Q: What does hybrid DFT (HSE06) give for Ba2ScFeO6 (Fm-3m) (remark: not the ground state)?
A: The softest optical mode frequency at q = 0 (negative if unstable) is 132.5 cm⁻¹.

Q: What does PET-MAD-S 1.6 (machine-learned potential) give for GeSi<sub>5</sub>C<sub>5</sub>Sn (P3m1) (under 5 GPa pressure)?
A: The softest optical mode frequency at q = 0 (negative if unstable) is 79.05 cm⁻¹.

Task: estimate the Stillinger-Weber (force field) result for ordered Hg<sub>0.5</sub>Zn<sub>0.5</sub>Se<sub>0.5</sub>S<sub>0.5</sub> (Cc) (+2.4% [010] uniaxial strain).
Answer: softest optical mode frequency at q = 0 (negative if unstable) 77.14 cm⁻¹

Task: estimate the DFT (r2SCAN) result for SrGaAlTeSe3 (Aem2) (on the lattice of SrInAlTeSe3).
Answer: softest optical mode frequency at q = 0 (negative if unstable) 42.71 cm⁻¹, mean clamped-ion dielectric constant 5.644 and mean long-wavelength refractive index 2.376

Task: estimate the DFT (r2SCAN) result for TaSc<sub>2</sub>LiO<sub>6</sub> (R3) (ε<sub>biax</sub> = +2.25% in the (0001) plane).
Answer: softest optical mode frequency at q = 0 (negative if unstable) 155.2 cm⁻¹

Task: estimate the PET-OMat-S (machine-learned potential) result for B20 CoSi (P213) (-1.2% uniaxial strain along [110]).
Answer: softest optical mode frequency at q = 0 (negative if unstable) 183.0 cm⁻¹

Q: What does DFT (PBEsol) give for CaCuGa2Ge (I4mm)?
A: The softest optical mode frequency at q = 0 (negative if unstable) is 89.11 cm⁻¹, the basal-plane resistivity due to electron-phonon scattering at 300 K is 8.221 micro-ohm cm, the phonon-limited resistivity along the c axis at 300 K is 36.74 micro-ohm cm, the electron-phonon coupling parameter is 0.270 and the electron mean free path (EMFP) at 300 K is 16.85 nm.

Task: estimate the DFT (r2SCAN) result for NbLaCa<sub>2</sub>O<sub>6</sub> (R3) (under 8 GPa pressure).
Answer: softest optical mode frequency at q = 0 (negative if unstable) 140.4 cm⁻¹, mean clamped-ion dielectric constant 4.231, mean long-wavelength refractive index 2.057 and linear birefringence (e-ray index minus o-ray index) -0.060

Task: estimate the DFT (PBEsol) result for WIn2PO8 (Cmmm).
Answer: softest optical mode frequency at q = 0 (negative if unstable) 83.76 cm⁻¹

Q: What does DFT (PBEsol) give for ordered Ge<sub>0.2</sub>Sn<sub>0.8</sub>S (R-3m)?
A: The softest optical mode frequency at q = 0 (negative if unstable) is -50.23 cm⁻¹.

Q: What does SevenNet-0 (machine-learned potential) give for Au<sub>2</sub>ScYO<sub>6</sub> (P2/m)?
A: The softest optical mode frequency at q = 0 (negative if unstable) is 62.60 cm⁻¹.

Q: What does rVV10 give for PdS<sub>2</sub>Cl<sub>6</sub> (P-1) (under 2 GPa pressure) (remark: doubtful: it relaxed to a cell whose proportions differ from the given one's by over 8%)?
A: The softest optical mode frequency at q = 0 (negative if unstable) is 62.48 cm⁻¹.

Q: What does DFT (r2SCAN) give for K2SrSnS4 (I-42m) (-4.5% biaxial strain in the (001) plane, other dimensions held)?
A: The softest optical mode frequency at q = 0 (negative if unstable) is 78.26 cm⁻¹, the mean clamped-ion dielectric constant is 4.513, the mean long-wavelength refractive index is 2.124 and the linear birefringence (e-ray index minus o-ray index) is 0.069.

Q: What does PET-OMAD-S (machine-learned potential) give for Nb2Ge (P-62m)?
A: The softest optical mode frequency at q = 0 (negative if unstable) is 28.64 cm⁻¹.

Q: What does DFT (r2SCAN) give for Sn3Ge2Si3 (P3m1) (at 0.5 GPa)?
A: The softest optical mode frequency at q = 0 (negative if unstable) is 35.98 cm⁻¹.

Task: estimate the MACE-MPA-0+D3(BJ) (machine-learned potential) result for MoWSnS<sub>6</sub> (Cm) (+2% [010] uniaxial strain).
Answer: softest optical mode frequency at q = 0 (negative if unstable) 46.44 cm⁻¹